Task: estimate the ωB97M-V without VV10//ωB97X-D3(BJ) result for gaseous AsH2(OtBu) (name: (tert-butoxy)arsine).
Answer: total dipole moment 1.38 D

Task: estimate the PBE0-D3(BJ) result for gaseous [CuEt]2.
Answer: permanent dipole moment 0.00 D, HOMO eigenvalue -5.24 eV, calculated HOMO–LUMO gap 4.75 eV, zero-point energy (ZPE) 334.7 kJ/mol, standard molar entropy at 298 K 397 J/(mol K) and harmonic vibrational frequency of the most intense IR band 3051 cm^-1